Computed values

Mg2AlTi3S8 [R-3m] by DFT-r2SCAN → formation enthalpy -1.5 eV/atom
Ba5Mg4Ag4 [I4/m] by DFT-r2SCAN → formation enthalpy -0.2 eV/atom
YRh6Sb4 [P-6m2] by DFT-r2SCAN → formation enthalpy -0.6 eV/atom
Ta2MnRu [P4/mmm] by DFT-r2SCAN → formation enthalpy -0.2 eV/atom